Simulation summary

Ni3PtTiSi3 (Cmm2) was studied in SOGGA (remark: doubtful: it includes the strain energy of another functional's geometry), where its energy of mixing from Ni4TiSi3 and Pt4TiSi3 in the Cmm2 structure equals 37.16 meV/atom.